First-principles data

* orthorhombic HfN4Ti7 [Imm2]: MACE-MPA-0 (machine-learned potential) shear modulus (VRH average) 103.4 GPa, E_VRH 264.6 GPa, Poisson's ratio (Hill) 0.280, polycrystalline longitudinal sound velocity 7.400 km s⁻¹, polycrystalline transverse sound velocity 4.094 km s⁻¹, θD from the mean sound velocity 580.9 K
* BaSe2S [P-421m], Rb substituting for Ba, 1 in 8: HSE (remark: doubtful: it includes the strain energy of another functional's geometry) energy of substitution 3.38 eV